Calculated properties

DFT-r2SCAN gives Li<sub>3</sub>SiF<sub>7</sub> in Cm (remark: doubtful: it includes the strain energy of another functional's geometry) a ΔE<sub>f</sub> of -3.27 eV atom⁻¹.
DFT-HSE06 predicts that CdLiKTe<sub>2</sub> in I-4m2 has a theoretical E<sub>g</sub>^dir of 2.194 eV and a hole eff. mass (directional harmonic avg.) of 0.610 m_0.
rVV10 gives Pd<sub>4</sub>Se<sub>3</sub>S<sub>5</sub> in P3m1 a ΔE<sub>f</sub> of -0.29 eV atom⁻¹.
DFT-PBEsol predicts that Ga<sub>4</sub>P<sub>2</sub>AsSb in I-42m has a hole eff. mass (directional harmonic avg.) of 0.113 m_0, a G<sub>H</sub> of 43.46 GPa, a Young's modulus E in the Hill approximation of 108.2 GPa, a second-order elastic constant C<sub>11</sub> of 111.4 GPa and a second-order elastic constant C<sub>12</sub> of 50.10 GPa.